Computed values

## monoclinic indium(III) bromide in C2/m
HSE06+D3 results
average distance from Br to its 2 nearest neighbors: 2.689 Å

## monoclinic Mg2Bi2S4IBr in Cm
DFT-r2SCAN results
average distance from Br to its 2 nearest neighbors: 2.630 Å
average distance from I to its 2 nearest neighbors: 2.883 Å